Calculated properties

an O vacancy with added H near the interface of amorphous HfO2 on amorphous In2O3 (6.5 Å into the amorphous In2O3 from interface 1) was studied in hybrid DFT (HSE06) (remark: one site in one model; shallow levels aren't counted; the passivant doesn't stay bonded at the defect; a nearby site is lower; a lower state of another sort isn't counted; its depth differs with its charge), where its charge state stable throughout the band gap of amorphous In₂O₃ equals 3 e.